Zr6Sn2O [P4/mnc] by r²SCAN → shear modulus 26 GPa, Young's modulus 72 GPa
SrV4O10 [P-1] by HSE06 (remark: without scattering by spins) → lattice thermal conductivity along a at 300 K by the Boltzmann equation in HSE06 3.07 W/(m K), lattice thermal conductivity along b at 300 K by the Boltzmann equation in HSE06 3.19 W/(m K), lattice thermal conductivity along c at 300 K by the Boltzmann equation in HSE06 1.47 W/(m K), mean lattice thermal conductivity with one isotope of each element at 300 K by the Boltzmann equation in HSE06 2.61 W/(m K), lattice thermal conductivity in its best direction at 300 K by the Boltzmann equation in HSE06 3.29 W/(m K)